Computed values

## MoHO$_2$I(ads) → MoO$_2$I(ads) + H(ads) on the Mo(110) surface
optB88-vdW//rev-vdW-DF2 results
remark: the same calculation in rev-vdW-DF2 missed its lab check
barrier height from the adsorbed reactant to the transition state: 0.38 eV

## Al(CH$_3$CH(CH$_3$)O)(C$_2$H$_5$)$_2$(ad) → Al(C$_2$H$_5$)$_2$(ad) + CH$_3$CH(CH$_3$)O(ad) on γ-TiAl(110) (Al termination)
r²SCAN+rVV10//rev-vdW-DF2 results
remark: the same calculation in rev-vdW-DF2 missed its lab check; the slab's lower magnetic state isn't used; a reactant or product has no intact minimum
barrier height from the adsorbed reactant to the transition state: 0.89 eV
TS energy vs. gas-phase reactant: -1.40 eV

## CCCCC* dissociation into CCCC* and C* on the Al/Ni-terminated NiAl(110) surface
r²SCAN+rVV10//rev-vdW-DF2 results
remark: the same calculation in rev-vdW-DF2 missed its lab check
barrier height from the adsorbed reactant to the transition state: 1.54 eV

## CH$_3$NC(CH$_2$)NCH$_2$* dissociation to CH$_3$NCCH$_2$* + CH$_2$N* on NiSi$_2$(111)-Si
r²SCAN+rVV10//rev-vdW-DF2 results
remark: the same calculation in rev-vdW-DF2 missed its lab check
barrier height from the adsorbed reactant to the transition state: 0.99 eV

## reaction Ti(N(CH3)2)2(CH3)Cl* → Ti(N(CH3)2)2Cl* + CH3* on Al-terminated Al3Ti(110)
optB88-vdW//rev-vdW-DF2 results
remark: the same calculation in rev-vdW-DF2 missed its lab check
barrier height from the adsorbed reactant to the transition state: 0.46 eV

## Rh(PF$_3$)$_3$* → Rh(PF$_3$)$_2$* + PF$_3$* on Si-terminated RhSi(011) (MnP-type, b < a < c)
optB88-vdW//rev-vdW-DF2 results
remark: the same calculation in rev-vdW-DF2 missed its lab check
barrier height from the adsorbed reactant to the transition state: 0.70 eV

## reaction Ru(tmm)(CO)3* → Ru(tmm)(CO)2* + CO* on Ru(0001) precovered with 5.0 O per nm², 1.59 nm² cell, tmm: trimethylenemethane
r²SCAN+rVV10//rev-vdW-DF2 results
remark: the same calculation in rev-vdW-DF2 missed its lab check on clean surfaces' barriers
barrier height from the adsorbed reactant to the transition state: 0.14 eV
TS energy vs. gas-phase reactant: -2.95 eV

## CCHCHCHCCH$_2$CH$_2$CHO(ads) → CCHCHCHCCH$_2$CH$_2$CO(ads) + H(ads) on the Rh(111) surface
RPBE//rev-vdW-DF2 results
barrier height from the adsorbed reactant to the transition state: 0.13 eV